DFT results

Within r²SCAN+rVV10, HfI4 adsorbed on a full inhibitor layer of aniline (bound by aniline → C6H6N* + ½ H2; 1.9 per nm²) on clean Ru(0001) (A = 1.57 nm² per cell) is found to have a shortest distance from the molecule's I to the surface's Ru of 2.75 Å, a d<sub>min</sub>(Hf_molecule–N_inhibitor) of 2.21 Å, a Hf height of the precursor above the pristine layer's top heavy atom of 2.1 Å and a net Bader charge of the adsorbed molecule of 0.09 e.